First-principles data

Formula, System, Functional, Remark, Result
clean RuO₂(110), "reaction H2 → H* + H*, 10 Pa gas pressure, 1.18 nm² cell", transition-state theory on r²SCAN+rVV10, this method missed its lab check on barriers; r2SCAN+rVV10's magnetism here may be an artefact, "kB T² d ln k/dT for the reaction from the adsorbed state at 250 °C 0.31 eV; log10 of the pre-exponential factor for the reaction from the adsorbed state in s⁻¹ at 250 °C 12.4; log10 of the first-order rate constant for reaction of the adsorbed species, in s⁻¹, at 250 °C 9.4; log10 of the reverse rate constant in s⁻¹ at 250 °C 4.5; log10 of the gross forward rate per site in s⁻¹ at 250 °C, not corrected for the reverse reaction 3.2"
gas-phase dissociation SeMeBr⁻ → SeBr + CH3⁻, -, ωB97M-V//ωB97X-D3(BJ), not checked against measurements, energy of dissociation at 0 K 4.08 eV
one Bi atom on free-standing pristine monolayer 1H-MoSe2, -, RPBE on r²SCAN+rVV10 geometries, the same calculation in r2SCAN+rVV10 missed its lab check, "binding energy at the global-minimum site with respect to the free atom, positive if bound -0.04 eV; ETS (through-sheet penetration, free atom = 0) 6.04 eV"
one Li atom on free-standing graphene with a N-substituted C monovacancy (3 N atoms replacing the rim atoms), -, RPBE on r²SCAN+rVV10 geometries, the same calculation in r2SCAN+rVV10 missed its lab check, "binding energy at the global-minimum site with respect to the free atom, positive if bound 4.39 eV; ETS (through-sheet penetration, free atom = 0) -3.08 eV; ΔE at the most stable site, relative to an adatom on the defect-free sheet -3.35 eV; energy at the through-sheet saddle point with respect to an adatom on the defect-free sheet -2.05 eV"
gaseous RhF5I, -, r²SCAN-D4//ωB97X-D3(BJ), spin-contaminated; a ground state's spin is unsure, energy of the quartet relative to the doublet -15.2 kJ/mol
amorphous In-Ga-Zn-O (In:Ga:Zn = 1:1:2), "Ga atom (neighbours O at 1.83, 1.88 and 1.89 Å; H at 1.55 Å; nearest metal In at 2.89 Å; 1.55 Å from the defect) at an O vacancy holding one H (charge -1; as H on metal; the missing O was bonded to 2 Ga and 1 Zn; nearest metals Ga at 1.6 Å, Zn at 2.0 Å, In at 3.0 Å, Zn at 3.2 Å and Zn at 3.4 Å)", HSE06 ΔSCF on r²SCAN geometries, "not checked against measurements; a learned potential made the glass; it may ionize in a larger cell; metals trap two of the electrons, and in HSE06 such forms are almost never as stable as charge +1; includes a lasting rearrangement of the glass; without the cell's charged background, about 0.2 eV higher per unit of positive charge", ΔEB(Ga 2p) with respect to the pristine-film Ga average -0.34 eV
gas-phase dissociative ionization e⁻ + HNEtMe → CH3NHCHCH3⁺ + H + 2 e⁻, parent molecule: ethylmethylamine, CCSD(T)//ωB97X-D3(BJ), -, thermochemical threshold at 0 K 9.17 eV
bare C54-TiSi2(001), "reaction Ru(chd)(CO)3 → C9H7O3Ru* + H* (by C-H scission; Ru(chd)(CO)3 = tricarbonyl(1,3-cyclohexadiene)ruthenium), 1.57 nm² cell, gas at 10 Pa", transition-state theory on optB88-vdW//r²SCAN+rVV10, r2SCAN+rVV10 missed its lab check on sticking probabilities; assumes that the H is carried off; includes a rearrangement of the surface; the adsorbed molecule has a nearly broken bond; the product is barely a minimum; the slab has a lower form; with estimated vibrations, "log10 of the net rate per site in s⁻¹ at 150 °C, ignoring competing reactions 3.0; log10 of the net rate per site in s⁻¹ at 250 °C, ignoring competing reactions 4.1; log10 of the net rate per site in s⁻¹ at 350 °C, ignoring competing reactions 4.1; log10 of the net rate per site in s⁻¹ at 450 °C, ignoring competing reactions 4.1"
"thermal ALD of CoSi on Co/Si-terminated CoSi(100) from Co(CH2CHCH2)(CO)3, then SiH2Cl2", "doses: 10 Pa for 2 s then 100 Pa for 10 s, with 5 s purges", a mean-field microkinetic model on optB88-vdW//rev-vdW-DF2 (worse than guessing on published processes), "this model missed its lab check; growth from the precursor alone may be false; the model has no sink for the precursor's carbon, so any that stays limits growth; some by-products' volatility is assumed; unlimited, CVD-like growth from an endless supply of gas, off the film's composition, with solid C favoured", net areal density of Co atoms added per cycle at 400 °C 730 atoms/nm²; net areal density of Si atoms added per cycle at 400 °C 1500 atoms/nm²
clean Cu(111), "reaction [C2H3O2]* + Hf(MeCp)2Me(OMe) → Me* + [C2H3O2]Hf(MeCp)2(OMe)* (Hf(MeCp)2Me(OMe) = methoxo(methyl)bis(methylcyclopentadienyl)hafnium) at a full inhibitor layer of acetic acid (bound by AcOH → C2H3O2* + ½ H2; 6.7 per nm²), less one molecule per cell,, surface cell area 1.48 nm²", r²SCAN+rVV10, an unconfirmed saddle, reacting Hf–O bond distance at the saddle point 2.36 Å; reacting Hf–C bond distance at the saddle point 2.48 Å; reacting C–Cu bond distance at the saddle point 2.33 Å
gaseous CoF(CO), name: carbonylfluorocobalt, ωB97M-V//ωB97X-D3(BJ), -, energy of the optimised cation relative to the vertically ionised molecule -0.61 eV
wurtzite Al0.75Sc0.25N with Ga on 16.7% of the cation sites, "(0001) film at 0% biaxial strain, one quasi-random Al28Sc12Ga8N48 cell, lowest unconstrained path found for polarization reversal in 48 formula units", r²SCAN+rVV10, -, cell volume per cation at the saddle point 23.12 Å^3; c/a ratio at the transition state 1.588; calculated energy band gap (at the transition state) 3.42 eV
alpha-quartz silicon dioxide, "point defect C_{O}, energetically preferred configuration in each charge state", DD-r²SCAN, not checked against measurements, ε(0/-) − Ev 7.03 eV; pressure coefficient of the (0/-1) transition level relative to the valence band maximum -10 meV/GPa; pressure coefficient of the depth of the (0/-1) charge transition level below the conduction band edge 139 meV/GPa
"free-standing α-Ga₂O₃ in the corundum structure (R3̄c, (011̄2) slab, thickness = 7 cation layers)", "indexing cell: 5.0 × 5.0 × 13.4 Å, adsorbates: none", r²SCAN+rVV10, the same calculation in HSE06 missed its lab check; the k-mesh can miss a band edge, IE from the bulk valence band edge (higher-E_vac face) 8.64 eV; ionization energy from the bulk VBM at the surface with the lower vacuum level 7.32 eV
clean Mo(110), "N atom (in C6H18N3Ti; bonded to 2 C and Ti, and to Mo of the surface; one of 2 alike) of the adsorbed product of the step Ti(NMe2)4 → Ti(NMe2)3* + NMe2*, θ = 0.89 nm⁻²", r²SCAN on r²SCAN+rVV10 geometries, the product may have lower forms, Bader charge on N in the ground state -1.28 e; Bader charge of N with the core hole (hole charge included) -1.21 e; extra electrons in the adsorbate's Bader volumes with the core hole relative to the ground state (overestimate of charge transfer) 0.67
diamond cubic elemental silicon, "Liᵢ-V_{Si} associate, total magnetization (μB): 3 for q = 0, 2 for q = -1", r2SCAN, the spin is unsure; such values missed their lab check, "E_rel (q = 0, from the q = -1 geometry) 0.13 eV; Huang-Rhys parameter for charge state 0, from the relaxed geometry of charge state -1 6.7; effective vibrational energy ħΩ of the charge 0 state along the 0/-1 configuration coordinate 20 meV; E_rel (q = -1, from the q = 0 geometry) 0.08 eV; Huang-Rhys parameter for charge state -1, from the relaxed geometry of charge state 0 3.7; effective vibrational energy ħΩ of the charge -1 state along the 0/-1 configuration coordinate 22 meV"